{"formula": "Cs2NaMnH6", "sg": "P-3m1", "case": "(11-20) surface, 6.2 Å film", "xc": "hybrid DFT (HSE06)", "extent of the slab's atomic coordinates along the surface normal [Å]": 4.822, "shortest interatomic contact [Å]": 1.648}
{"formula": "BaMgGa", "sg": "P4/nmm", "case": "In substituting for Mg, 1 in 8", "xc": "hybrid DFT (HSE06)", "remark": "doubtful: it includes the strain energy of another functional's geometry", "substitutional energy [eV]": -0.68}
{"formula": "SrPdIn", "sg": "P31m", "case": "neutral antisite Pd on the Sr sublattice (PdSr), 27-atom simulation cell, with respect to the elemental phases", "xc": "hybrid DFT (HSE06)", "remark": "doubtful: it includes the strain energy of another functional's geometry", "defect formation enthalpy ΔHf [eV]": 0.90}
{"formula": "Co₃NiCu₂", "sg": "P6̄m2", "case": "(112̄0) face, 6.2 Å thick", "xc": "hybrid DFT (HSE06)", "remark": "doubtful: the run may have ended in a false, metastable or unconverged electronic or spin state", "maximum local spin moment [μ_B]": 2.118}
{"formula": "InGaAlN₃", "sg": "Cc", "case": "Zn at the In position (ZnIn), 1/6 substitution", "xc": "DFT (r2SCAN)", "substitutional energy [eV]": 1.72}
{"formula": "MgCoO₃", "sg": "R3̄", "case": "(0001) face, 18.0 Å thick", "xc": "optPBE-vdW", "remark": "doubtful: it includes the strain energy of another functional's geometry", "E_surf [J m-2]": 1.18}
{"formula": "YAgS₂", "sg": "P2/m", "case": "(100) face, 13.0 Å thick", "xc": "HISS", "calculated band-gap energy [eV]": 3.55}
{"formula": "rhombohedral CrCl3", "sg": "R-3", "case": "sheet, 2 layers", "xc": "vdW-DF-cx", "remark": "doubtful", "conduction-band effective mass [m0]": 5.31}
{"formula": "MoWS₃", "sg": "Pm", "xc": "DFT-PBEsol", "formation energy [eV atom⁻¹]": -0.73}
{"formula": "Ni3Ti-type TiPd₃", "case": "Bi at the Ti position (BiTi) (site 2 of 2), 1/12 substitution", "xc": "r2SCAN+SOC", "electronic DOS in a window of about ±0.4 eV centered on the Fermi energy [states/eV per atom]": 0.387}
{"formula": "hexagonal delafossite ScCuO₂", "case": "Nb at the Sc position (NbSc), 1/8 substitution", "experimental value": "undoped ScCuO2 (phase not stated): optical gap 3.3 eV", "xc": "hybrid DFT (HSE06)", "calculated largest spacing between adjacent energy levels near the Fermi level [eV]": 1.607, "calculated energy gap between occupied and unoccupied states [eV]": 1.223, "total magnetic moment per cell [μ_B]": 2, "maximum local spin moment [μ_B]": 1.433}
{"formula": "antifluorite Mg₂C", "case": "Cd at the Mg position (CdMg), 1/32 substitution", "xc": "r2SCAN+rVV10", "substitutional energy [eV]": 1.23}
{"formula": "CaCdPH", "sg": "P6₃mc", "case": "neutral Cd vacancy (VCd), simulation box of 32 atoms", "xc": "DFT (r2SCAN)", "remark": "doubtful: the moment doesn't fit the electron count, so bands are partly filled on this k-mesh", "calculated largest spacing between adjacent energy levels near the Fermi level [eV]": 1.414, "calculated energy gap between occupied and unoccupied states [eV]": 0.000}
{"formula": "Ta₃W₂Mo", "sg": "P3m1", "case": "(112̄0) face, 9.1 Å thick", "xc": "DFT-PBEsol", "remark": "doubtful", "electronic DOS in a window of about ±0.2 eV centered on the Fermi energy [states/eV per atom]": 0.792}
{"formula": "NaCl-type NpN", "experimental value": "ordered moment 1.4 μB (for Np)", "xc": "DFT (LDA)", "electronic DOS in a window of about ±0.4 eV centered on the Fermi energy [states/eV per atom]": 2.048, "spin polarization around the Fermi energy [%]": 66.77, "maximum local spin moment [μ_B]": 2.195}
{"formula": "BaCF", "sg": "C2/m", "xc": "r2SCAN+rVV10", "remark": "doubtful: the cell isn't fully relaxed", "conduction-band effective mass [m0]": 0.87}
{"formula": "RbCrS2O8", "sg": "P-3", "case": "H substituting for O (4-fold site), 1 in 24", "xc": "EV93", "total magnetic moment per cell [μ_B]": 10, "maximum local spin moment [μ_B]": 3.128}
{"formula": "KH₄F₅", "sg": "C2/c", "case": "Ra at the K position (RaK), 1/4 substitution", "xc": "DFT (r2SCAN)", "lattice parameter a [Å]": 8.931, "b-axis lattice constant [Å]": 13.37, "unit-cell edge length c [Å]": 6.313, "avg. dopant–NN distance (8 neighbors) [Å]": 2.811, "change in cell volume per atom [%]": 7.507}
{"formula": "scheelite-type YVO₄", "sg": "I4₁/a", "case": "(101) face, 9.1 Å thick", "xc": "DFT-PBEsol", "E_surf [J m-2]": 0.99}
{"formula": "Co₂AlSi₂", "sg": "P3̄m1", "case": "Ti at the Al position (TiAl), 1/6 substitution", "xc": "DFT-PBEsol", "substitutional energy [eV]": 0.04}
{"formula": "NaGaSe₂", "sg": "I4̄2d", "xc": "DFT (r2SCAN)", "reciprocal of the direction-averaged inverse hole effective mass [m0]": 0.533, "arithmetic mean of the Voigt and Reuss shear moduli [GPa]": 8.85, "VRH Young's modulus [GPa]": 24.30, "single-crystal elastic constant C11 [GPa]": 66.97, "single-crystal elastic constant C12 [GPa]": 25.55, "single-crystal elastic constant C13 [GPa]": 27.93}
{"formula": "Sc₆Ru₃Ir₂", "sg": "Immm", "xc": "DFT-PBEsol", "mean atomic volume [Å³ per atom]": 17.3}
{"formula": "CaAu₂Si₂", "sg": "I4/mmm", "case": "neutral Au vacancy (VAu), 25-atom simulation cell, with respect to the elemental phases", "xc": "PET-OMAD-S (machine-learned potential)", "defect formation enthalpy ΔHf [eV]": 1.01}
{"formula": "SrRuSi₃", "sg": "I4mm", "xc": "DFT-PBEsol", "electronic DOS in a window of about ±0.4 eV centered on the Fermi energy [states/eV per atom]": 0.484}
{"formula": "Y₅Ag₂In", "sg": "I4/mcm", "xc": "hybrid DFT (HSE06)", "electronic DOS in a window of about ±0.4 eV centered on the Fermi energy [states/eV per atom]": 0.933}
{"formula": "YAg₆Al₄", "sg": "P6̄m2", "case": "neutral Ag interstitial (Agᵢ), simulation box of 33 atoms", "xc": "DFT-PBEsol", "electronic DOS in a window of about ±0.4 eV centered on the Fermi energy [states/eV per atom]": 0.284}
{"formula": "NbW4Si10", "sg": "I4/mmm", "case": "As substituting for Si (site 3 of 5), 5% As", "xc": "BEEF-vdW", "electronic DOS in a window of about ±0.4 eV centered on the Fermi energy [states/eV per atom]": 0.211}
{"formula": "WGaSe4", "sg": "C2/m", "xc": "DFT-PBEsol", "K0 [GPa]": 66}
{"formula": "AuCuIn₄", "sg": "P4/mmm", "case": "(101) face, 7.4 Å thick", "xc": "WC", "remark": "doubtful", "electronic DOS in a window of about ±0.2 eV centered on the Fermi energy [states/eV per atom]": 0.472}
{"formula": "InAu₂SbBi₂", "sg": "R3m", "xc": "DFT (r2SCAN)", "electronic DOS in a window of about ±0.2 eV centered on the Fermi energy [states/eV per atom]": 0.468}
{"formula": "Ta₃In", "sg": "P4/mmm", "xc": "PET-OMat-S (machine-learned potential)", "K0 [GPa]": 150}
{"formula": "CrV₂MoN₄", "sg": "P3m1", "case": "(112̄0) face, 6.8 Å thick", "xc": "DFT-PBEsol", "E_surf [J m-2]": 3.03}